crystal; symmetry; system; functional; remark; magnetization M [μB/atom]
TiRhCoTl; F-43m; -; DFT (LDA); -; 0.22
CuCo7; P-6m2; -; r2SCAN+rVV10; -; 1.56
CsUAuTe3; Cmcm; -; TM; -; 0.33
Mn2Fe3Pt2Pd; Pmm2; -; DFT (PBEsol); "not the ground state; doubtful"; 2.07
Co3Si; Cmcm; -; DFT (r2SCAN); -; 0.86
UPAs; P4/nmm; -; WC; -; 0.43
MgV2S4; Fd-3m; -; DFT (PBEsol); -; 0.57
BaY2FeO6; R-3; -; DFT (PBEsol); -; 0.20
CsVAs2O7; C2; -; PBEsol+SOC; -; 0.18
Cu2CoI4; Fmm2; +2.25% biaxial strain in the (001) plane; DFT (LDA); -; 0.00
Mn6SiGeC2; I-42m; +3% biaxial strain in the (001) plane; r2SCAN+rVV10; -; 1.52
MnNiTe2O8; P-3m1; -; DFT (r2SCAN); -; 0.25
VSSe; Cm; on the lattice of MoSSe; r2SCAN+D3(BJ); -; 0.33
Co3Cu3Sn2; Pmmm; -; PBEsol+SOC; -; 0.13
DyLuNi2Ga4; Amm2; -; DFT (PBEsol); not the ground state; 0.62
ZrOsCoGa; F-43m; on the lattice of ZrFeCoGa; DFT (PBEsol); -; 0.00
MnRhAsO; Pmmn; spins up-down-up-down; GAM; -; 0.00
Mn2Fe3Zn4; P-3m1; at 12 GPa; DFT (r2SCAN); -; 1.46
SrFeCr2O8; P-3m1; +1% uniaxial strain along [11-20]; HSE12s; -; 0.33
diiron silicide; P-62m; at 3 GPa; DFT (r2SCAN); -; 1.50
Ir3Fe; Cmcm; -; DFT (r2SCAN); -; 0.00
KTlInTiCl6; R3; +2% biaxial strain in the (11-20) plane, other dimensions held; DFT (r2SCAN); -; 0.10
K2Mn2STeSe; Cm; -; PBEsol0; -; 1.43
HfCrRuAl; F-43m; +2.4% biaxial strain in the (111) plane, other dimensions held; r2SCANh; -; 0.75